First-principles data

compound, symmetry, method, compression modulus [GPa]
Fe₅(PO₄)₄, No. 2, r²SCAN, 74
Hf₄Mn₂In₅, No. 55, r²SCAN, 95
CsNa2AuS2, Pnnm, r2SCAN+rVV10, 23
MgRh₃, No. 221, r²SCAN, 195